crystal & symmetry & case & theory & remark & energy barrier to diffusion parallel to the (010) plane uncorrected for zero-point vibrations [eV] & E$_{m}$ in the (010) plane (incl. ZPE) [eV] \\
\hline
zirconium disilicide & No. 63 & C$_{i}$ diffusion & r²SCAN & not checked against measurements; the barrier within one plane is at rougher settings; one hop wasn't confirmed by a DFT saddle, so a barrier may be higher & 1.21 & 1.17 \\